Computed values

According to LAK on r²SCAN geometries, a Zn atom (bonded to 4 O at 1.91 to 2.05 Å) in a-InGaZnO4 (quenched sample no. 8, free of defects) (remark: such values missed their lab check; a learned potential made the glass) has a quadrupole coupling C_Q of ⁶⁷Zn of 21.4 MHz.
At the LAK on r²SCAN geometries level, a Zn atom (bonded to 4 O; 2.48 Å from the defect) at interstitial H (charge +1; as a hydroxyl; nearest metals Zn at 2.5 Å, Zn at 2.7 Å, Zn at 2.8 Å, Ga at 2.8 Å and Ga at 3.1 Å) in a-Ga-Zn-O (cation ratio Ga:Zn = 1:2) (remark: such values missed their lab check; a learned potential made the glass; includes a lasting rearrangement of the glass) shows a quadrupole coupling C_Q of ⁶⁷Zn of 16.2 MHz.
According to r²SCAN, a Zn atom (bonded to 5 O; 3.81 Å from the defect) at interstitial H (charge +1; as a hydroxyl; nearest metals Ga at 2.4 Å, Zn at 2.4 Å, Zn at 2.6 Å, Ga at 3.2 Å and Zn at 3.4 Å) in amorphous InGaZnO_x (In/Ga/Zn molar ratio 1/3/6) (remark: such values missed their lab check; a learned potential made the glass) has a quadrupole coupling C_Q of ⁶⁷Zn of -26.0 MHz and a field-gradient asymmetry η of 0.78.
At the r²SCAN level, a Zn atom (bonded to 4 O; to 5 O without the defect; 2.75 Å from the defect) at interstitial H (charge +1; as a hydroxyl; nearest metals Zn at 2.3 Å, Zn at 2.4 Å, Zn at 2.8 Å, In at 2.9 Å and Zn at 2.9 Å) in amorphous InGaZnO_x (In/Ga/Zn molar ratio 4/2/3) (remark: such values missed their lab check; a learned potential made the glass) shows a quadrupole coupling C_Q of ⁶⁷Zn of -22.4 MHz and a field-gradient asymmetry η of 0.82.
According to r²SCAN with semicore states, a Zn atom (bonded to 4 O at 1.95 to 2.02 Å) in amorphous InGaZnO_x (In/Ga/Zn molar ratio 1/3/2) (quenched sample no. 1, free of defects) (remark: such values missed their lab check; a learned potential made the glass) has a quadrupole coupling C_Q of ⁶⁷Zn of 24.9 MHz.
At the r²SCAN level, a Zn atom (bonded to 4 O; 3.26 Å from the defect) at an O vacancy holding one H (charge +1; as H on metal; the missing O was bonded to 3 In and 1 Zn; nearest metals In at 2.0 Å, In at 2.3 Å, In at 2.5 Å, Zn at 2.6 Å and Zn at 2.6 Å) in a-In-Zn-O (cation ratio In:Zn = 1:1) (remark: such values missed their lab check; a learned potential made the glass) shows a quadrupole coupling C_Q of ⁶⁷Zn of -19.7 MHz and a field-gradient asymmetry η of 0.52.
At the HSE06 on r²SCAN geometries level, a Zn atom (bonded to 4 O; 3.43 Å from the defect) at an O vacancy holding one H (charge -1; as H on metal; the missing O was bonded to 3 In and 1 Zn; nearest metals Zn at 1.8 Å, In at 2.2 Å, In at 2.7 Å, In at 2.8 Å and In at 3.4 Å) in amorphous InGaZnO_x (In/Ga/Zn molar ratio 2/1/1) (remark: such values missed their lab check; a learned potential made the glass; it may ionize in a larger cell; metals trap two of the electrons, and in HSE06 such forms are almost never as stable as charge +1) shows a quadrupole coupling C_Q of ⁶⁷Zn of 25.4 MHz.
According to r²SCAN, a Zn atom (with a share of the trapped electrons; neighbours O at 1.92 and 1.94 Å; nearest metal Zn at 2.39 Å; 1.74 Å from the defect) at an O vacancy holding one H (charge -1; as H on metal; the missing O was bonded to 1 In and 3 Zn; nearest metals Zn at 1.5 Å, Zn at 1.7 Å, Zn at 1.8 Å, Zn at 2.6 Å and Zn at 2.9 Å) in a-In-Zn-O (cation ratio In:Zn = 1:3) (remark: such values missed their lab check; a learned potential made the glass; metals trap two of the electrons, and in HSE06 such forms are almost never as stable as charge +1) has a quadrupole coupling C_Q of ⁶⁷Zn of 44.2 MHz and a field-gradient asymmetry η of 0.23.
At the r²SCAN level, a Zn atom (bonded to 5 O; to 4 O without the defect; 3.64 Å from the defect) at an O vacancy (charge +2; the missing O was bonded to 1 In and 3 Zn; nearest metals Zn at 2.0 Å, In at 2.3 Å, Zn at 2.4 Å, Zn at 2.5 Å and In at 3.6 Å) in amorphous InGaZnO_x (In/Ga/Zn molar ratio 5/1/6) (remark: such values missed their lab check; a learned potential made the glass) shows a quadrupole coupling C_Q of ⁶⁷Zn of 14.5 MHz and a field-gradient asymmetry η of 0.66.
According to r²SCAN, a Zn atom (bonded to 5 O at 2.01 to 2.11 Å) in a-Ga-Zn-O (cation ratio Ga:Zn = 1:5) (quenched sample no. 2, free of defects) (remark: such values missed their lab check; a learned potential made the glass) has a quadrupole coupling C_Q of ⁶⁷Zn of 14.3 MHz and a field-gradient asymmetry η of 0.77.
At the HSE06 on r²SCAN geometries level, a Zn atom (bonded to 4 O; 3.83 Å from the defect) at an O vacancy holding two H (charge 0; as two H on metals; the missing O was bonded to 4 Zn; nearest metals Zn at 1.9 Å, Zn at 2.0 Å, Zn at 2.1 Å, Zn at 2.1 Å and Zn at 3.7 Å) in amorphous InGaZnO_x (In/Ga/Zn molar ratio 1/1/4) (remark: such values missed their lab check; a learned potential made the glass; includes a lasting rearrangement of the glass) shows a quadrupole coupling C_Q of ⁶⁷Zn of 21.8 MHz.
According to LAK on r²SCAN geometries, a Zn atom (bonded to 4 O; 3.53 Å from the defect) at an O vacancy holding one H (charge +1; as H on metal; the missing O was bonded to 1 In, 1 Ga and 1 Zn; nearest metals Ga at 1.7 Å, Zn at 1.9 Å, In at 2.9 Å, Zn at 3.5 Å and Ga at 3.5 Å) in amorphous InGaZnO_x (In/Ga/Zn molar ratio 1/2/1) (remark: such values missed their lab check; a learned potential made the glass; includes a lasting rearrangement of the glass) has a quadrupole coupling C_Q of ⁶⁷Zn of 20.2 MHz.
At the LAK on r²SCAN geometries level, a Zn atom (bonded to 4 O at 1.95 to 2.05 Å) in amorphous InGaZnO_x (In/Ga/Zn molar ratio 2/2/1) (quenched sample no. 8, free of defects) (remark: such values missed their lab check; a learned potential made the glass) shows a quadrupole coupling C_Q of ⁶⁷Zn of -12.1 MHz.
According to HSE06 on r²SCAN geometries, a Zn atom (bonded to 5 O; to 4 O without the defect; 3.53 Å from the defect) at interstitial H (charge -1; as a hydroxyl; nearest metals In at 2.4 Å, In at 2.5 Å, Ga at 2.6 Å, Zn at 2.7 Å and Zn at 2.8 Å) in amorphous InGaZnO_x (In/Ga/Zn molar ratio 3/1/2) (remark: such values missed their lab check; a learned potential made the glass; metals trap two of the electrons, and in HSE06 such forms are almost never as stable as charge +1) has a quadrupole coupling C_Q of ⁶⁷Zn of 9.6 MHz.
At the HSE06 on r²SCAN geometries level, a Zn atom (bonded to 3 O; to 4 O without the defect; 2.58 Å from the defect) at an O vacancy (charge 0; the missing O was bonded to 2 In and 2 Zn; nearest metals In at 2.0 Å, In at 2.2 Å, Zn at 2.6 Å, Zn at 3.1 Å and In at 3.7 Å) in amorphous In-Ga-Zn oxide (In:Ga:Zn = 2:1:2) (remark: such values missed their lab check; a learned potential made the glass; it may ionize in a larger cell; the sign means little, as η is near 1) shows a quadrupole coupling C_Q of ⁶⁷Zn of -46.5 MHz.
According to HSE06 on r²SCAN geometries, a Zn atom (bonded to 4 O; 3.88 Å from the defect) at interstitial H (charge +1; as a hydroxyl; nearest metals Zn at 2.2 Å, Ga at 2.5 Å, In at 2.7 Å, In at 2.7 Å and In at 2.7 Å) in amorphous In-Ga-Zn oxide (In:Ga:Zn = 5:1:3) (remark: such values missed their lab check; a learned potential made the glass; the structure isn't a minimum in HSE06) has a quadrupole coupling C_Q of ⁶⁷Zn of 18.5 MHz.